Calculated properties

We ran HSEsol on infinite-layer SrCuO$_{2}$ [#123] (uniaxially strained by +1.5% along [100]) and found that its density of states within about 0.2 eV of the Fermi energy is 0.137 states/eV per atom, its energy relative to the unstrained structure is 1.709 meV/atom and its σ (uniaxial, tension positive) is 2.823 GPa.
We ran SG4 on Cu3 Mg2 Sc1 [#123] (cell parameters taken from Mg$_{2}$ScPd$_{3}$) and found that its min. optical phonon freq. at Γ (imag. as negative) is 89.72 cm^-1.
When Co9 Mo2 V1 [#164] is calculated with SevenNet-l3i5 (machine-learned potential), the transverse sound velocity v$_{t}$ of the polycrystalline aggregate is 3.422 km s⁻¹ and the Θ$_{D}$ (elastic) is 507.6 K.
When B2 Fe1 Ni2 Pd1 [#42] is calculated with HSE06 (remark: not the ground state), the calculated energy band gap is 0.00 eV.